When Hf5Ga3 (space group P63/mcm) is calculated with DFT (r2SCAN), the bulk modulus is 128 GPa.
When potassium bismuth oxide (KBiO2) (space group C2/c, no. 15) is calculated with r2SCAN+rVV10, the shear modulus is 21 GPa and the Young's modulus is 54 GPa.
We ran r2SCAN+rVV10 on calcium tin fluoride (CaSnF6) (space group Fm-3m, no. 225) and found that its formation energy is -3.3 eV per atom.
When strontium iron palladium oxide (Sr2FePdO6) (space group R-3, no. 148) is calculated with DFT (r2SCAN), the density is 6.13 g/cm³, the energy above competing phases is 39 meV/atom, the cohesive energy is 4.86 eV/atom and the states at Fermi level is 0.17 per eV per atom.
When Pt8S7O32Se (space group C2, no. 5) is calculated with hybrid DFT (HSE06), the theoretical band gap is 3.7 eV.
When manganese nitride (Mn3N) (space group P6322, no. 182) is calculated with DFT (r2SCAN), the elongation of the equilibrium shape is 1.07, the flatness of the equilibrium shape is 1, the share of the equilibrium shape on its main form of face is 39 %, the mean surface energy of the equilibrium shape is 1.55 J/m², the formation energy of a 5 nm particle is -0.193 eV per atom and the sphericity of the equilibrium shape is 0.97.
We ran DFT (r2SCAN) on ReSn7Zn8Cu16S32 (space group I-4, no. 82) and found that its volume is 20 Å³ per atom.
We ran RPBE on the (001) surface plane of tungsten silicide (WSi) (space group P4/nmm, no. 129) and found that its adsorption energy of O by RPBE is -0.11 eV, its adsorption energy of C by RPBE is 1.70 eV and its adsorption energy of C less that of O by RPBE is 1.81 eV.
We ran DFT (r2SCAN) on the (110) surface plane of silver palladium platinum sulfide (AgPd2PtS4) (space group P42/m, no. 84) and found that its surface energy is 0.8 J/m².
We ran HSEsol on lutetium zirconium oxide (Lu2ZrO5) (space group Cmcm, no. 63) and found that its magnetic moment is 0.0 μB per atom.
When ullmannite-type IrSbS is calculated with derived from a search for surface states (r2SCAN), the share of the crystal's semilocal gap that the face keeps is 38 %.
We ran DFT (r2SCAN) on the (110) surface plane of spinel magnesium thiochromite and found that its surface energy is 1.0 J/m².
We ran r2SCAN+rVV10 on ZnIn2SiAs4 (space group I-42m) and found that its formation energy is -0.3 eV per atom.
We ran G₀W₀@r2SCAN on BaSbO2Cl (space group Cmcm, no. 63) and found that its theoretical band gap by G0W0 is 4.89 eV.
When the K-Na-Bi compound KNa2Bi (space group Fm-3m, no. 225) is calculated with DFT (r2SCAN), the bulk modulus is 19 GPa.
We ran PET-MAD, on structures that it relaxed and DFT didn't on the (102) surface of ScFe2SiC (space group Cmcm) (remark: on (102), O next to Sc, H to Fe) and found that its energy of H2O's fragments side by side by a learned potential, which relaxed the structures is -0.56 eV.